Calculated properties

Crystal  Space group  Case  Method  Remark  Result
hydroxylated α-cristobalite SiO₂(101) (single silanols, 4.9 OH/nm²)  -  C atom (in C5HCuF6O2; bonded to O and 2 C; one of 2 alike) of the adsorbed product of the step O-H* + Cu(hfac)2 → O-Cu(hfac)* + Hhfac, adsorbed at an areal density of 0.61/nm²  r²SCAN ΔSCF on r²SCAN+rVV10 geometries  not checked against measurements; the product may have lower forms  initial-state term of ΔEB(C 1s) relative to C attached to 4 H in CH₄ gas 5.08 eV
h-BN  -  nearest-neighbor Mg_B–Si_B pair, at the measured lattice, charge 0, atom: Si with 4 N at 1.61 to 2.00 Å, part of the defect  r²SCAN ΔSCF  such values missed their lab check; the frozen core may make Si's shifts 10 to 20% too large  Si 2p core-level binding energy shift relative to substitutional Si on the B site in charge state +1 -1.49 eV; initial-state component of the Si 2p XPS chemical shift, referenced to silicon substituting for boron in the +1 charge state -1.46 eV; final-state component of the Si 2p CLS (vs. Si_B with q = +1) -0.03 eV
gas-phase proton-transfer reaction TaH₂F₃ + H₂ → TaH₃F₂ + HF  -  -  r²SCAN-D4//ωB97X-D3(BJ)  the same calculation in ωB97M-V missed its lab check on activation energies; the saddle lies below the separated products  ΔH‡ (298 K, singlet path, vs. separated reactants) 136.4 kJ/mol
H_i in a-InGaSnZnO (In:Ga:Sn:Zn = 2:1:1:2)  -  avg. over O sites with 1 O–In, 1 O–Sn and 1 O–Zn bonds  r²SCAN  a learned potential made the glass; not checked against measurements  energy relative to the mean O site, charge state +1 -0.22 eV
antipolar orthorhombic (Pbca) ZrO2 with La on 12.5% of the cation sites and compensating vacancies on 3.12% of the O sites  -  clamped to the polar phase's (001) plane at +2% biaxial strain, in its own lowest orientation, one quasi-random Zr28La4O62 cell  HSE06 on r²SCAN+rVV10 geometries  not checked against measurements; the polar phase is strongly distorted  highest occupied electronic level measured from that of the polar Pca2_1 film, with energies lined up at the anions -0.07 eV; conduction-band offset relative to the polar Pca21 film (anion-aligned) -0.03 eV
bixbyite In₂O₃  -  nearest-neighbor Mg_In–Mo_In pair, lowest-energy configuration for each charge state  r²SCAN  not checked against measurements  Ω_rel for q = +1 with EF at the valence-band maximum -7.9 Å^3; relaxation volume for q = +1, EF at the CBM -2.5 Å^3
rock salt GaN with Zn on 16.7% of the cation sites and Ge on 16.7% of the cation sites  -  stress-free, one quasi-random Ga32Zn8Ge8N48 cell  GGA-PBEsol  not checked against measurements  unit-cell parameter a 4.232 Å
diamond cubic Si  -  W_Si, q = -1, 1 unpaired spin  HSE  from a small supercell, whose images affect the defect strongly  W–Si interatomic distance (4 closest Si neighbours) 2.40 Å
(0001)-oriented hexagonal La₂O₃ with a hydroxylated surface carrying 10.0 OH sites per nm²  -  surface O atom (bonded to H and 2 La, and to Ta of the adsorbate; donating an H bond to O; 0.1 Å below the adsorbate-free surface's top heavy atom) beside the adsorbed product of the step O-H* + O-Ta(NMe2)4* → (O)2Ta(NMe2)3* + HNMe2 (earlier: Ta(NMe2)5 binds at O-H and loses NMe2 as HNMe2), adsorbed at an areal density of 0.83/nm²  r²SCAN on r²SCAN+rVV10 geometries  one of several forms of this termination; the surface is metastable, as it has a lower form; the product may have lower forms; a little less sure, as it converged slowly  final-state Bader charge of O, including the core-hole charge -0.84 e
monoclinic ZrO2  P21/c  F on O's site next to Sr on Zr's site, charge 0, spin 1/2, on the O site with 3 Zr at a mean 2.09 Å, about C1 symmetry, nucleus: Zr with 7 O at 2.05 to 2.25 Å, 3.12 Å from the atom with the most spin  HSE  this charge is never the stable one; the isotropic part lacks core polarization  ⁹¹Zr anisotropic hyperfine coupling constant b (A∥ = a + 2b) 0.17 MHz
fluorinated α-Al₂O₃ (0001) surface with an F coverage of 10.2 nm⁻²  -  ligand transfer F* + Al(CH3)3 → CH3* + AlF(CH3)2, which hands CH3 to a top Al atom (originally bonded to 2 O and 2 F; already with 2 CH3 in place of as many F), periodic surface cell, 1.37 nm² in area  ωB97M-V//r²SCAN+rVV10  not checked against measurements; a state may be metastable; the starting surface has a lower form  ΔE (separated reactants → separated products, most stable surface structure found) 1.15 eV
sphalerite-type GaN with Zn and Ge occupying 4.17% and 4.17% of the cation sublattice, respectively  -  zero external stress, random alloy modelled by one Ga₄₄Zn₂Ge₂N₄₈ SQS  r²SCAN+rVV10  not checked against measurements  relative energy (wurtzite phase = 0) 19.2 meV per formula unit
an O vacancy with added NH near the interface of monoclinic HfO2(001) on amorphous SiO2  -  2.0 Å into the amorphous SiO2 from interface 1  HISS  one site in one model; a metastable level in HSE06; the same calculation in HSE06 missed its lab check  +3/+2 transition energy with respect to the valence-band top of monoclinic HfO₂ 2.55 eV; +2/+1 transition energy with respect to the valence-band top of monoclinic HfO₂ 2.05 eV
zinc-blende SiGe  -  nearest-neighbor P_Ge–Oᵢ pair, an ordered alloy, charge -1, C2v symmetry, local vibrational mode: the 6th highest of 8, in a phonon gap  r²SCAN  -  squared amplitude of the normalised mass-weighted eigenvector on a Si atom 2.28 Å from the defect P, larger of 2 such values 0.17; mode KE fraction on one Si at 2.28 Å from defect P (lower of 2 values) 0.17; kinetic energy distribution (KED) fraction for the O atom in the defect 0.16; squared amplitude of the normalised mass-weighted eigenvector on a Si atom 1.72 Å from the defect O, larger of 2 such values 0.13; mode KE fraction on one Si at 1.72 Å from defect O (lower of 2 values) 0.12; kinetic energy distribution (KED) fraction for the P atom in the defect 0.07
4H-SiC  -  nearest-neighbor C_Si–C_Si pair, 4H polytype, charge +1, spin 1/2, on the quasi-cubic site of Si and the quasi-cubic site of Si, about C1 symmetry, nucleus: Si with 4 C at 1.87 to 1.90 Å, 1.9 Å from the atom with the most spin  PBEsol on HSE06 geometries  -  spin-up minus spin-down electron count in the atom's Voronoi cell 0.011 electrons
hydroxylated anatase TiO2(001), with 4.7 terminal OH per nm²  -  surface Ti atom (bonded to 5 O and H; 1.7 Å below the adsorbate-free surface's top heavy atom) beside intact adsorbed SiH2Cl2, coverage 0.78 per nm²  r²SCAN+rVV10  the real surface's full reconstruction is left out; partly dissociated, with a bond stretched by over 18%  shortest Ti–O bond length 1.86 Å; largest bonded Ti–O distance 1.99 Å; length of the Ti–H bond 2.11 Å
HfZrO₄  Pc, monoclinic  nearest-neighbor Mg_Hf–Hᵢ pair, spin magnetic moments of 1 and 0 μB in charge states -2 and -3, respectively  r²SCAN  one charge is never the lowest (negative U); the pair isn't bound at some charges; this method missed its lab check  E(3-/2-) - E_VBM 2.50 eV; E_CBM - E(3-/2-) 1.96 eV
aqueous-phase [Ag(C₃H₃N₂)₂]−  -  linear, singlet, ligand bound by 2 ring N; ligand, in any protonation state: imidazole  B3LYP-D4/C-PCM with 12 explicit outer waters  -  average Ag–N(ring) bond length 2.080 Å; number of H-bonds donated to outer-shell waters 0.00; number of solute–outer water hydrogen bonds with the solute as acceptor 4
H₂PO₄⁻-induced splitting of Si(CH₃)₂(NH₂)-NHSiH₃ (SiCN model cluster) at its Si–N bond under aqueous conditions  -  3 extra explicit H2O, [etchant] = 1 M, associative pathway  LC-ωPBE-D3(BJ)/SMD//B3LYP-D4  this method missed its lab check; the change with temperature is unreliable; ωB97M-V's Si-N barriers are far below those from measured etch rates  log10 of the reaction rate per bond in 1/s from the Eyring equation at 80 °C with 1 M etchant 5.5; log10 of the reaction rate per bond in 1/s from the Eyring equation at 160 °C with 1 M etchant 5.1
isolated Pd adatom on the clean (010) surface of NiSi (space group Pnma, shortest axis b)  -  -  RPBE  the same calculation in r2SCAN+rVV10 missed its lab check on barriers; probably depends on the cell's size; the thin slab distorts; the surface is metastable, as it has a lower form  surface migration energy by the hopping mechanism, easiest direction 0.425 eV
amorphous gallium zinc oxide with an atomic Ga:Zn ratio of 2:1  -  Ga atom (bonded to 4 O; 2.41 Å from the defect) at interstitial H (charge +1; as a hydroxyl; nearest metals Ga at 2.2 Å, Ga at 2.4 Å, Ga at 2.6 Å, Ga at 3.1 Å and Zn at 3.3 Å)  r²SCAN  such values missed their lab check; a learned potential made the glass  C_Q(⁷¹Ga) -14.8 MHz; electric field gradient asymmetry parameter 0.26
rutile GeO₂  P4₂/mnm, tetragonal  Ag_Ge, spin magnetic moments of 1 and 2 μB in charge states 0 and -1, respectively  HISS  this method missed its lab check  E(-/0) - E_VBM 1.76 eV; E_CBM - E(-/0) 3.28 eV
clean InAs(110) slab  -  band of the symmetric N-C stretch of CH3 bonded to N (one mode per cell) at the reacting site after the step SiMe3(NMe2) → SiMe3* + NMe2*, computational cell 1.6 nm² in area  GGA-PBEsol  not checked against measurements; the product may have lower forms  IIR per cell (E ⊥ surface) 11 km/mol
MgO  Fm-3m  Li on Mg's site next to a vacancy of Mg, charge -1, spin 1, about C2v symmetry, nucleus: O with 6 Mg at 2.08 to 2.14 Å, 2.93 Å from the atom with the most spin, mean of 4 alike  DD-PBE0 on HSE06 geometries  -  ¹⁷O hyperfine coupling (Axx + Ayy + Azz)/3 -1.15 MHz; anisotropic part b of the ¹⁷O hyperfine interaction (A∥ = a_iso + 2b) -1.80 MHz; ¹⁷O CQ -0.54 MHz; spin-up minus spin-down electron count in the atom's Voronoi cell 0.018 electrons
Al(CH₃)ClI* → AlClI* + CH₃* on D0₂₃ ZrAl₃(110) (Al-terminated)  -  -  rev-vdW-DF2  this method missed its lab check  Ea from the adsorbed reactant 0.24 eV; ETS relative to the gas-phase reactant -1.78 eV
amorphous indium zinc oxide with an atomic In:Zn ratio of 2:1  -  O atom (bonded to 2 In and 2 Zn; 2.60 Å from the defect) at two interstitial H from a split H2 (charge 0; as one H on metal and a hydroxyl; the metals nearest to either H are Zn at 1.8 Å, In at 2.0 Å, Zn at 2.5 Å, In at 2.6 Å and In at 2.6 Å)  HSE06 on r²SCAN geometries  such values missed their lab check; a learned potential made the glass  ¹⁷O quadrupolar coupling constant C_Q -2.13 MHz
alpha-GaN  -  Irᵢ, charge 0, spin 1/2, about Cs symmetry, nucleus: Ir with 3 N at 1.99 to 2.44 Å and 5 Ga at 2.21 to 2.58 Å, part of the defect and with the most spin  DD-PBE0 on HSE06 geometries  transition-metal guests' couplings missed their lab check; much of the isotropic part may be the PAW potential's error; the PAW potential made test molecules' isotropic parts too large; the orbital term is left out, and may be large; the isotropic part lacks core polarization  ¹⁹³Ir isotropic hyperfine coupling constant A_iso -57.5 MHz
amorphous InGaZnO4 of low density (4.75 g/cm³)  -  In atom (bonded to 6 O; to 5 O without the defect; 3.97 Å from the defect) at an O vacancy (charge +2; the missing O was bonded to 2 In and 1 Ga; nearest metals Ga at 2.1 Å, In at 2.3 Å, In at 3.2 Å, In at 3.2 Å and Zn at 4.0 Å)  r²SCAN  not checked against measurements; a learned potential made the glass; includes a lasting rearrangement of the glass; without the cell's charged background, about 0.2 eV higher per unit of positive charge; with the core hole its sign may differ  initial-state In 1s binding energy relative to the average for indium in the defect-free film 0.49 eV; In 1s BE shift (initial state only, same atom, defective minus pristine) 0.33 eV
cubic Rh  Fm3̄m, cubic  unsupported (110) film with a thickness of 2.96 nm, made, 22-layer slab at 300 K, current in the [11̄0] direction  PBEsol on rescaled r²SCAN geometries  not checked against measurements; functionals differ widely on its moments  ballistic conductance per unit width at E − EF = -0.2 eV 63.4 G₀/nm; ballistic conductance per unit width at E − EF = -0.1 eV 64.7 G₀/nm; ballistic conductance per unit width at E − EF = +0.1 eV 68.0 G₀/nm; ballistic conductance per unit width at E − EF = +0.2 eV 71.6 G₀/nm
F⁻-mediated splitting of Si(OSiH₃)₂F-OSiH₃ (SiO₂ model cluster) at its Si–O bond under aqueous conditions  -  3 extra explicit H2O, [etchant] = 1 M, associative pathway  DLPNO-CCSD(T)/CBS//B3LYP-D4 plus ωB97M-V/SMD solvation  this method missed its lab check; rough, as its top isn't a saddle  activation free energy at 25 °C (largest rise from the reactants or any earlier minimum) 78.5 kJ/mol; log10 of the reaction rate per bond in 1/s from the Eyring equation at 25 °C with 1 M etchant -1.0
second TS of F⁻-induced W–O bond scission in aqueous WO₂(OH)-OWO₂OH (a molecular model of WO₃)  -  4 further explicit waters, etchant at 1 mol/L, a path on which the metal first binds the new group; at this point: H transfer  B3LYP-D4/C-PCM  -  W(central)–O(leaving) bond length 2.263 Å; unsigned wavenumber of the imaginary mode 471 1/cm
the reaction Hf(CH3)Cp2* → HfCp2* + CH3* on Si-terminated HfSi(210) (axes b < c < a)  -  -  harmonic transition-state theory on r²SCAN+rVV10//rev-vdW-DF2  the same calculation in rev-vdW-DF2 missed its lab check on barriers  log10(k1/s⁻¹), forward step, T = 200 °C 1.9; log10(k1/s⁻¹), forward step, T = 300 °C 4.0; log10(k1/s⁻¹), forward step, T = 400 °C 5.4; log₁₀(k_−1/s⁻¹), reverse step, per site with θ = 1 for each reacting adsorbate, T = 300 °C 11.5